{"formula": "MgCd2HgTe4", "case": "(11-20)-oriented film, thickness ~9 Å, Se replacing the outermost Te atoms", "xc": "HSEsol", "valence band maximum below the vacuum level [eV]": 6.0}
{"formula": "Cs2BaCd2O4", "sg": "C2/m", "case": "(010) surface, 5.9-Å-thick slab", "xc": "r²SCAN", "valence band maximum below the vacuum level [eV]": 3.7}
{"formula": "In3Al2N2P3", "sg": "R3m", "case": "(11-20) surface, 5.7-Å-thick slab", "xc": "rMS-RPBEl", "valence band maximum below the vacuum level [eV]": 5.2}
{"formula": "CaInO2Cl", "sg": "C2/m", "case": "(100) surface, 16.2 Å film", "xc": "PBEsol", "valence band maximum below the vacuum level [eV]": 6.4}
{"formula": "Sr3PbTe4", "sg": "P4/mmm", "case": "(110) surface, 6.6-Å-thick slab", "xc": "HSE06", "valence band maximum below the vacuum level [eV]": 5.0}
{"formula": "HgGaSbTe", "sg": "R3m", "case": "(11-20) surface, 11.1 Å film", "xc": "HSE06", "valence band maximum below the vacuum level [eV]": 5.1}
{"formula": "SrInClBr2", "sg": "P21/m", "case": "(010) surface, 14.1-Å-thick slab", "xc": "r2SCAN+SOC", "valence band maximum below the vacuum level [eV]": 5.8}
{"formula": "Sr2UCu2S5", "sg": "C2/m", "case": "(010) surface, 7.8 Å film", "xc": "PBEsol", "valence band maximum below the vacuum level [eV]": 3.8}
{"formula": "Zn3SSeTe", "sg": "Imm2", "case": "(100) surface, 4.0 Å film", "xc": "r²SCAN", "valence band maximum below the vacuum level [eV]": 5.4}
{"formula": "wurtsalt ZnZrN2", "case": "(11-20) surface, 9.8-Å-thick slab", "xc": "HSE06", "valence band maximum below the vacuum level [eV]": 4.9}
{"formula": "La2CrO6", "sg": "C2/c", "case": "(001) surface, 8.0-Å-thick slab", "xc": "HISS+SOC", "valence band maximum below the vacuum level [eV]": 6.5}
{"formula": "MgLa2ZrO6", "sg": "P21/c", "case": "(010) surface, 8.6 Å film", "xc": "r²SCAN", "valence band maximum below the vacuum level [eV]": 5.8}
{"formula": "NpSeO5", "case": "N_O defect (site 3 of 3) in a sheet, doped with 5% nitrogen", "xc": "HSE06", "remark": "doubtful", "valence band maximum below the vacuum level [eV]": 7.9}
{"formula": "SrHN", "sg": "Pnma", "case": "(010) surface, 3.9 Å film", "xc": "vdW-DF-cx", "valence band maximum below the vacuum level [eV]": 3.2}
{"formula": "Sb4STe5", "sg": "Cm", "case": "two-dimensional (2D) nanosheet, 1L", "xc": "r2SCAN+D4", "remark": "doubtful", "valence band maximum below the vacuum level [eV]": 5.0}
{"formula": "In3PAs2", "sg": "Imm2", "case": "(100) surface, 4.3 Å film", "xc": "PBEsol", "valence band maximum below the vacuum level [eV]": 5.2}
{"formula": "Fr2PdH6", "sg": "Fm-3m", "case": "(110) surface, 12.8 Å film", "xc": "r²SCAN", "valence band maximum below the vacuum level [eV]": 5.2}
{"formula": "Cs2SiH2F4", "sg": "C2/m", "case": "(010) surface, 11.8-Å-thick slab", "xc": "r2SCAN-L", "valence band maximum below the vacuum level [eV]": 5.5}
{"formula": "Hf2ZrSnS8", "sg": "Pm", "case": "sheet, 1 layer", "xc": "vdW-DF-C09", "valence band maximum below the vacuum level [eV]": 6.6}
{"formula": "Bi2O3", "sg": "Pbcn", "case": "(010) surface, 5.2-Å-thick slab", "xc": "r2SCAN+D4", "valence band maximum below the vacuum level [eV]": 5.3}
{"formula": "Sr2BeP2", "sg": "Cmc21", "case": "(100) surface, 5.9 Å film", "xc": "HSE06", "valence band maximum below the vacuum level [eV]": 4.1}
{"formula": "YTaN2O", "sg": "Pmc21", "case": "(010) surface, 18.4 Å film", "xc": "PBEsol", "valence band maximum below the vacuum level [eV]": 5.2}
{"formula": "BaAu2GeTe4", "sg": "I222", "case": "(010) surface, 4.0-Å-thick slab", "xc": "HSE06", "valence band maximum below the vacuum level [eV]": 5.7}
{"formula": "CaLa2ThN4", "sg": "I4/mmm", "case": "(100) surface, 5.1-Å-thick slab", "xc": "PBEsol", "valence band maximum below the vacuum level [eV]": 2.6}